PBEsol ΔSCF on r²SCAN+rVV10 geometries gives a surface Co atom (bonded to 9 Co, and to Zr of the adsorbate; 0.2 Å below the adsorbate-free surface's top heavy atom) beside intact adsorbed ZrCl4 on clean Co(0001) (coverage 1.19 per nm²) (remark: its lab check passed, but had no case like this; about the mean of a spin-split line) a Co 2p3/2 binding energy shift relative to the substrate peak of 0.07 eV.